Calculated properties

## monoclinic Ag5BiO4 [P21/c, #14]
r²SCAN results
mass per unit volume: 8.19 g/cc
energy relative to competing phases: -4 meV/atom
cohesive energy of the solid: 3.25 eV atom⁻¹